DFT results

monoclinic Ba2CuTeO6 (C2/m) was studied in DFT (PBEsol), where its highest Γ-point phonon frequency including LO-TO splitting equals 656 cm-1.
rock-salt lanthanum monosulfide (Fm-3m) was studied in BEEF-vdW (remark: the same as without the splitting, since it is a metal in BEEF-vdW), where its highest Γ-point phonon frequency including LO-TO splitting equals 248 cm-1.
rock-salt sodium bromide was studied in HSE06 hybrid DFT, where its highest Γ-point phonon frequency including LO-TO splitting equals 201 cm-1 and its Γ-point LO phonon wavenumber equals 201 cm-1. As measured, it has a zone-centre LO phonon of 202 cm⁻¹ (NaCl type, infrared reflection analysis).
Within HSE06 hybrid DFT, rock-salt RbI (Fm-3m) is found to have a highest Γ-point phonon frequency including LO-TO splitting of 97.0 cm-1 and a Γ-point LO phonon wavenumber of 97.0 cm-1. In the lab, it shows a zone-centre LO phonon of 3.1513 THz.
diamond cubic silicon (Fd-3m) was studied in r2SCAN meta-GGA, where its highest Γ-point phonon frequency including LO-TO splitting equals 518 cm-1. In the lab, it shows a zone-centre LO phonon of 520.2 cm⁻¹ (diamond, Raman).
perovskite KCuF3 (I4/mcm) was studied in revPBE, where its highest Γ-point phonon frequency including LO-TO splitting equals 489 cm-1.
rutile MgF2 (P42/mnm) was studied in HSE06 hybrid DFT, where its highest Γ-point phonon frequency including LO-TO splitting equals 617 cm-1.
Within revPBE+D3, tetragonal zirconium silicon sulfide (P4/nmm) (remark: the same as without the splitting, since it is a metal in revPBE+D3) is found to have a highest Γ-point phonon frequency including LO-TO splitting of 384 cm-1.
orthorhombic tetrapotassium hexaniobate (Pna2_1) was studied in PBEsol, harmonic, on the crystal relaxed again in that, where its highest Γ-point phonon frequency including LO-TO splitting equals 922 cm-1.
URu2Si2 (I4/mmm) was studied in r2SCAN, harmonic (remark: the same as without the splitting, since it is a metal in r²SCAN), where its highest Γ-point phonon frequency including LO-TO splitting equals 417 cm-1.
Within DFT (PBE), pyrochlore yttrium dititanate (Fd-3m) is found to have a highest Γ-point phonon frequency including LO-TO splitting of 750 cm-1.
rock-salt barium oxide (Fm-3m) was studied in BLYP, where its highest Γ-point phonon frequency including LO-TO splitting equals 377 cm-1 and its Γ-point LO phonon wavenumber equals 377 cm-1. Experiment gives it a zone-centre LO phonon of 425 cm⁻¹ (cubic).